First-principles data

Within rev-vdW-DF2, Ni(CH2CHCH2)Cp adsorbed on Ni/Si-terminated NiSi(111) precovered with 1.7 CH2CHCH2 per nm² (simulation cell of 1.16 nm² in the surface plane) is found to have a shortest bond from adsorbate Ni to surface Si of 2.21 Å, a shortest bond from adsorbate C to surface Si of 1.94 Å, a longest Ni-C bond length within the adsorbate of 2.18 Å and a longest C-C bond length within the adsorbate of 1.49 Å.